Simulation summary

Na₃BrI₂(010) surface (space group Immm), t_film = 9.4 Å; TASK; ionisation energy: 6.13 eV
Hf₂Cr₄Ge₅ (space group Ibam); DFT-PBEsol; a: 7.651 Å; lattice constant b: 16.28 Å; unit cell dimension c: 5.003 Å